Pd$_7$Te in Fm$\bar{3}$m by hybrid DFT (HSE06) -> average DOS within approximately ±0.4 eV of the Fermi level 0.900 states/eV per atom, Hill shear modulus 23.16 GPa, VRH Young's modulus 66.39 GPa, single-crystal elastic constant C11 174.4 GPa, single-crystal elastic constant C12 160.8 GPa, single-crystal elastic constant C44 49.24 GPa
Co$_6$PtRh in P4/mmm, point defect Cu$_{\mathrm{Pt}}$, sublattice concentration 1/4 by DFT (r2SCAN) -> average DOS within approximately ±0.4 eV of the Fermi level 0.788 states/eV per atom, spin polarization near E$_F$ -66.70 %, total spin magnetic moment of the cell 52.18 μ_B, maximum site-projected spin moment 2.092 μ_B
As$_3$Rh$_6$SbSr in P$\bar{6}$m2 by MS-B86bl -> average DOS within approximately ±0.4 eV of the Fermi level 0.490 states/eV per atom
InNZr$_2$ in P2$_1$/m, point defect O$_{\mathrm{N}}$, sublattice concentration 1/8 by DFT (PBEsol) -> average DOS within approximately ±0.4 eV of the Fermi level 0.533 states/eV per atom
GaLaNi$_2$ in R$\bar{3}$m by DFT (PBEsol) -> average DOS within approximately ±0.4 eV of the Fermi level 0.709 states/eV per atom
UFe2B6 in Immm, C substituting for B (3-fold site), 1 in 18 by DFT (r2SCAN) -> average DOS within approximately ±0.4 eV of the Fermi level 0.514 states/eV per atom, spin polarization near E$_F$ 33.37 %, total spin magnetic moment of the cell 6.547 μ_B, maximum site-projected spin moment 1.842 μ_B
Au$_2$SnSrZn in I$\bar{4}$m2, point defect Co$_{\mathrm{Zn}}$, sublattice concentration 1/5 by r²SCAN+rVV10 -> average DOS within approximately ±0.4 eV of the Fermi level 0.448 states/eV per atom, spin polarization near E$_F$ -8.81 %, total spin magnetic moment of the cell 1.941 μ_B, maximum site-projected spin moment 1.999 μ_B
GaLa$_4$Sn$_3$ in Pmm2 by DFT (LDA) -> average DOS within approximately ±0.4 eV of the Fermi level 0.824 states/eV per atom
LaCoGeN in P4/nmm, neutral Co vacancy, 32-atom cell by hybrid DFT (HSE06) -> average DOS within approximately ±0.4 eV of the Fermi level 0.324 states/eV per atom
C$_3$Hf$_2$Ta$_2$ in R3m by MVS (remark: doubtful: the average over energy may be far from the value at the Fermi level itself, and can even change the other way) -> average DOS within approximately ±0.4 eV of the Fermi level 0.343 states/eV per atom
hcp Fe, point defect Ir$_{\mathrm{Fe}}$, sublattice concentration 1/36 by DFT (r2SCAN) -> average DOS within approximately ±0.4 eV of the Fermi level 1.047 states/eV per atom, spin polarization near E$_F$ -62.09 %, maximum site-projected spin moment 2.658 μ_B
Ca$_2$Pd$_3$Zn in R$\bar{3}$m, neutral point defect V$_{\mathrm{Zn}}$, 24-atom simulation cell by DFT (PBEsol) -> average DOS within approximately ±0.4 eV of the Fermi level 0.376 states/eV per atom